Simulation summary

1. CoFe, (001) film, about 8 Å thick ({110} on the underlying cubic axes), with Mn for the outermost Fe: AM05 density of states within about 0.2 eV of the Fermi energy 1.968 states/eV per atom, spin polarization around the Fermi energy -8.88 %, largest local spin magnetic moment μ_spin 2.444 Bohr magnetons
2. ordered PtSi0.5Ge0.5(010) (No. 26), t_film = 6.1 Å: PBE density of states within about 0.2 eV of the Fermi energy 0.572 states/eV per atom
3. TaPtAl2(010) (No. 26), t_film = 5.7 Å: r²SCAN density of states within about 0.2 eV of the Fermi energy 0.989 states/eV per atom
4. Sn4HfGe3N8 (No. 6): LDA average electron effective mass 0.45 mₑ
5. calcium metavanadate (CaV2O6) (No. 12), (010) facet, t_film = 3.7 Å: PBE average nearest-neighbor distance ⟨d_NN⟩ 1.761 Å, distance between the top and bottom atomic planes of the slab 2.498 Å, shortest interatomic contact 1.668 Å
6. In2Ga4PAs5 (No. 6): LDA heat of formation -0.28 eV atom⁻¹
7. TaNbN (P4/nmm), (100) surface, 6.2 Å film: PBE computed bandgap energy 0.00 eV
8. Pt2SSe2Te (Cm), (010) surface, 7.6 Å film: PBE density of states within about 0.2 eV of the Fermi energy 0.563 states/eV per atom
9. InAlBAs3 (No. 156): MACE-MPA-0 (machine-learned potential) heat of formation 0.05 eV atom⁻¹
10. Nb2SiC (No. 123): PBE mass per unit volume 6.619 g/cc, average nearest-neighbor distance ⟨d_NN⟩ 2.417 Å, mean interatomic distance between carbon and its 6 nearest neighbouring atoms 2.420 Å, mean interatomic distance between silicon and its 6 nearest neighbouring atoms 2.420 Å
11. ordered AlSe0.875S0.125 (No. 156), Cl substitutional on Se (site 4 of 7), 1 out of 28: PBE+D3(BJ) ΔE_sub 0.49 eV
12. ordered W0.75Mo0.25S2 (No. 25), neutral Li at an interstitial site, 24 atoms/cell: PBE+D3(BJ) largest displacement of a host atom 0.941 Å
13. rock-salt silver monochloride (No. 225), Br substitutional on Cl, 1 out of 16: HSE06@PBE computed maximum bandgap in the neighbourhood of the Fermi energy 2.267 eV, computed HOMO-LUMO gap 2.267 eV [experiment: undoped AgCl (rock-salt, Fm-3m): band gap 3.2 eV (300 K, indirect)]
14. Sn2MgO3 (No. 67), two-dimensional (2D) nanosheet, 1-layer-thick film: rev-vdW-DF2 average nearest-neighbor distance ⟨d_NN⟩ 2.115 Å, thickness d from the bottommost to the topmost atom 2.288 Å, unit-cell parameter a 5.470 Å, b 16.42 Å
15. MnFe2Ni3(001) (No. 10), t_film = 18.2 Å: PBEsol net magnetic moment μ 1.62 μ_B/atom
16. ScZr2CN2 (No. 156), Nb substitutional on Zr (next to 3 C and 3 N), doped with 25% niobium: PBEsol unit-cell parameter a 3.213 Å, unit cell dimension c 7.834 Å, ⟨d⟩ from the doped site to its 6 NNs 2.234 Å, relative change in mean atomic volume -2.523 %
17. PdAu, (001) surface slab, ~12 Å thick ({111} of the parent cubic lattice), outermost Pd replaced by Pt: LDA work function Φ 6.04 eV
18. Ta2CS, (11-20) surface slab, ~8 Å thick, indexed on the ordered crystal's axes, outermost C replaced by B: PBEsol work function Φ 4.35 eV
19. FeMoSi2(001) (No. 4), t_film = 14.0 Å: PBE (remark: doubtful) work function Φ 3.64 eV
20. ordered Cd0.5Zn0.5Se (No. 160): PET-OMAD-S (machine-learned potential) mean atomic volume 25.2 A^3/atom
21. GeTiO3, two-dimensional (2D) nanosheet: HSE06 computed bandgap energy 2.79 eV
22. GaAl5PSb3As2 (No. 6): PBE heat of formation -0.29 eV atom⁻¹
23. La4ScAlLu2O12 (No. 8): SCAN (remark: doubtful: it includes the strain energy of another functional's geometry) energy of mixing ΔE_mix (reference states: La2ScLuO6 and La2AlLuO6, both in space group Pm) 15.82 meV atom⁻¹
24. zinc-blende ZnS(110), t_film = 5.7 Å: PBE0@PBE computed bandgap energy 4.15 eV [experiment: bulk ZnS (zincblende, F-43m): band gap 3.54 eV (300 K, direct)]